Computed values

We ran DFT (r2SCAN) on the (11-20) surface of alpha-Zr (P63/mmc) (8.1 Å film) and found that its density of states within about 0.2 eV of the Fermi energy is 0.835 states/eV per atom.
We ran DFT (r2SCAN) on the (001) surface of RhGe (Pnma) (13.0 Å film) and found that its density of states within about 0.2 eV of the Fermi energy is 0.453 states/eV per atom.